Formula  Symmetry  Case  Theory  Remark  Result
Mo2Ru2CN  Pm  neutral Mo vacancy (next to 2 C and 1 N), 36-atom cell  DFT-HSE06  -  density of states within about 0.4 eV of the Fermi level 0.430 states/eV per atom
ordered BaMnAl2.5In0.5  No. 139  -  DFT-HSE06  -  bulk modulus 73 GPa
BaInP  Pnma  (100) surface, 11.4 Å film  r2SCAN+SOC  doubtful: it includes the strain energy of another functional's geometry  surface energy 0.81 J/m2
Cs2Sn2O3  R-3m  neutral Cs vacancy (site 1 of 2), 28-atom cell  DFT-HSE06  -  theoretical widest gap near the Fermi level 1.754 eV; theoretical gap between filled and empty levels 0.000 eV
Pt3Pd(0001) slab  No. 194  t_film = 9.3 Å  HISS  doubtful: it includes the strain energy of another functional's geometry  surface energy 1.33 J/m2
Hf4BiAsP2  No. 187  substitutional titanium impurity at the hafnium site (3-fold site), substituted fraction x = 1/16  r2SCAN+SOC  doubtful: it includes the strain energy of another functional's geometry  substitution energy 0.12 eV
La8PtPd5  No. 82  -  DFT-HSE06  -  density of states within about 0.4 eV of the Fermi level 0.793 states/eV per atom
BaPd2Al5(010) slab  No. 71  t_film = 11.0 Å  r2SCAN+rVV10  -  density of states within about 0.2 eV of the Fermi level 0.424 states/eV per atom